First-principles data

formula; system; theory; remark; result
vapor-phase abstraction reaction of SiHCl3 with chlorine atoms producing SiCl3 and HCl; -; PBE0-D3(BJ)//ωB97X-D3(BJ); -; reaction enthalpy at 298 K -57.9 kJ/mol
cubic ZnS; substitutional Al on the Zn site, in its lowest form at each charge; HSE06; not checked against measurements; "relaxation volume (charge +1, Fermi level at the valence band top) 2.1 Å³; relaxation volume (charge +1, Fermi level at the conduction band bottom) 12.2 Å³; slope of the formation energy with tensile biaxial strain in the (001) plane (charge +1, Fermi level at the valence band top) -8 meV/%; slope of the formation energy with tensile strain under uniaxial stress along [110] (charge +1, Fermi level at the valence band top) -4 meV/%"
amorphous SiO2 bearing 1.4 free OH groups per nm²; 1.45 nm² cell; r2SCAN+rVV10; "one patch of a glass that a learned potential made; the site is in a strained three-membered ring; the surface is metastable, as it has a lower form"; "highest occupied level of the slab (relative to vacuum) -7.85 eV; lowest unoccupied level of the slab (relative to vacuum) -2.07 eV"
SiBr2I2 on Si-terminated TiSi(210) (b < c < a setting); -; detailed balance with unit sticking on RPBE//rev-vdW-DF2; "the same calculation in rev-vdW-DF2 missed its lab check on binding energies; an adsorbate has partly split; some starts fell apart, so it may be short-lived"; "log10 of the desorption rate constant in s⁻¹ (200 °C) 11.5; log10 of the desorption rate constant in s⁻¹ (300 °C) 12.4; log10 of the desorption rate constant in s⁻¹ (400 °C) 13.0"